Si on C's site near the interface of SiO2 on the polar faces of 4H-SiC (model 3), 0.5 Å into the 4H-SiC from interface 2, the C face, (000-1), of 4H-SiC against SiO2, at a site bonded to 4 Si
functional: r²SCAN
remark: one site in one model; shallow levels aren't counted; includes a wider rearrangement of the stack
stable charge with the Fermi level at the VBM of 4H-SiC: 1 e
stable charge with the Fermi level at the CBM of 4H-SiC: 0.00 e